rock salt AlN with Mg on 12.5% of the cation sites and Hf on 12.5% of the cation sites, stress-free, one quasi-random Al36Mg6Hf6N48 cell; HSE06 on r2SCAN+rVV10 geometries (remark: not checked against measurements); valence band top measured from that of the wurtzite phase, using anion alignment 0.15 eV; conduction-band offset relative to the wurtzite phase, aligned at the anions -0.11 eV
Li-Ta co-doped h-BN-like AlN (16.7% Li, 16.7% Ta of cation sites), constrained to be planar, cell and ions relaxed to zero stress, single Al32Li8Ta8N48 SQS cell; HSE06 on r2SCAN+rVV10 geometries (remark: not checked against measurements); valence band top measured from that of the wurtzite phase, using anion alignment -0.25 eV; conduction-band offset relative to the wurtzite phase, aligned at the anions -0.06 eV
cubic rocksalt (B1) AlN with strontium and germanium substituting 4.17% and 4.17% of the cations, respectively, cell and ions relaxed to zero stress, single Al44Sr2Ge2N48 SQS cell; HSE06 on r2SCAN+rVV10 geometries (remark: not checked against measurements); valence band top measured from that of the wurtzite phase, using anion alignment 0.38 eV; conduction-band offset relative to the wurtzite phase, aligned at the anions -0.05 eV
zinc-blende-type AlN alloyed with Be and Zr at cation fractions of 12.5% and 12.5%, respectively, cell and ions relaxed to zero stress, single Al36Be6Zr6N48 SQS cell; HSE06 on r2SCAN+rVV10 geometries (remark: not checked against measurements); valence band top measured from that of the wurtzite phase, using anion alignment -0.40 eV; conduction-band offset relative to the wurtzite phase, aligned at the anions -0.23 eV
zinc-blende-type Al0.75Sc0.25N alloyed with Mg and Hf at cation fractions of 2.08% and 2.08%, respectively, cell and ions relaxed to zero stress, single Al34Sc12HfMgN48 SQS cell; HSE06 on r2SCAN+rVV10 geometries (remark: not checked against measurements); valence band top measured from that of the wurtzite phase, using anion alignment 0.04 eV; conduction-band offset relative to the wurtzite phase, aligned at the anions -0.95 eV
rock salt Al0.75Sc0.25N with compensating vacancies on 2.08% of the cation sites and compensating vacancies on 2.08% of the N sites, stress-free, one quasi-random Al35Sc12N47 cell; HSE06 on r2SCAN+rVV10 geometries (remark: not checked against measurements); valence band top measured from that of the wurtzite phase, using anion alignment 0.07 eV; conduction-band offset relative to the wurtzite phase, aligned at the anions 0.09 eV
rock salt Zn0.67Mg0.33O with S on 2.08% of the anion sites, cell and ions relaxed to zero stress, single Zn32Mg16O47S SQS cell; HSE06 on r2SCAN+rVV10 geometries (remark: not checked against measurements); valence band top measured from that of the wurtzite phase, using anion alignment 0.51 eV; conduction-band offset relative to the wurtzite phase, aligned at the anions 0.58 eV
NaCl-type Zn0.67Mg0.33O with Sc on 12.5% of cation sites, compensated by 6.25% cation-site vacancies, cell and ions relaxed to zero stress, single Zn23Mg16Sc6O48 SQS cell; HSE06 on r2SCAN+rVV10 geometries (remark: not checked against measurements); valence band top measured from that of the wurtzite phase, using anion alignment -0.20 eV; conduction-band offset relative to the wurtzite phase, aligned at the anions 0.72 eV
zinc-blende-type Al0.67Sc0.33N alloyed with Ca and Hf at cation fractions of 4.17% and 4.17%, respectively, cell and ions relaxed to zero stress, single Al28Sc16Hf2Ca2N48 SQS cell; HSE06 on r2SCAN+rVV10 geometries (remark: not checked against measurements); valence band top measured from that of the wurtzite phase, using anion alignment 0.15 eV; conduction-band offset relative to the wurtzite phase, aligned at the anions -0.50 eV
rock salt AlN with Zn on 12.5% of the cation sites and Ge on 12.5% of the cation sites, stress-free, one quasi-random Al36Zn6Ge6N48 cell; HSE06 on r2SCAN+rVV10 geometries (remark: not checked against measurements); valence band top measured from that of the wurtzite phase, using anion alignment 0.19 eV; conduction-band offset relative to the wurtzite phase, aligned at the anions 0.02 eV
rock-salt AlN doped with 4.17 at.% Fe (cation basis), cell and ions relaxed to zero stress, single Al46Fe2N48 SQS cell; HSE06 on r2SCAN+rVV10 geometries (remark: not checked against measurements); valence band top measured from that of the wurtzite phase, using anion alignment 0.78 eV; conduction-band offset relative to the wurtzite phase, aligned at the anions -0.44 eV
ZnO:Na (layered hexagonal, planarity enforced, Na = 8.33% of cations, compensating V_O = 4.17% of O sites), cell and ions relaxed to zero stress, single Zn44Na4O46 SQS cell; HSE06 on r2SCAN+rVV10 geometries (remark: not checked against measurements); valence band top measured from that of the wurtzite phase, using anion alignment -0.03 eV; conduction-band offset relative to the wurtzite phase, aligned at the anions -0.12 eV